DFT results

| Formula | Space group | System | Method | Remark | Bader charge of the F atom in charge state +2 [e] | Bader charge of the F atom in charge state 0 [e] | Bader charge of the F atom in charge state -2 [e] |
|---|---|---|---|---|---|---|---|
| cubic Al4Sb3As | #215 | F-for-As substitution, alloy with ordered site occupancies | r2SCAN+rVV10 | may be far off, from a poor partition | -0.98 | -1.01 | -1.01 |